First-principles data

At the B2GP-PLYP-D3(BJ)//ωB97X-D3(BJ) level, gaseous MoH(CO)3⁺ (singlet, cation of: tricarbonylhydridomolybdenum) shows an electronic energy of the triplet relative to the singlet of 0.52 eV.
According to PBE0-D3(BJ)//ωB97X-D3(BJ), gaseous Cu(NH2)(acac)⁺ (singlet, cation of: (acetylacetonato)(amido)copper) (remark: a ground state's spin is unsure) has an electronic energy of the triplet relative to the singlet of 0.25 eV.